According to r2SCAN+rVV10, the reaction O-H* + Al(OiPr)3 → O-Al(OiPr)2* + iPrOH (first ligand exchange) on α-cristobalite SiO2(101) with a single-silanol surface concentration of 4.9 × 10¹⁴ cm⁻² (computational cell spanning 1.63 nm^2) has a saddle-point distance R(H···O) of the bond formed in the reaction of 1.22 Å, a saddle-point distance R(Al···O) of the bond formed in the reaction of 1.85 Å, a TS bond length of the scissile O-H bond of 1.19 Å, a TS bond length of the scissile Al-O bond of 1.79 Å and a lower limit of the transition-state imaginary vibrational frequency of 416 cm-1.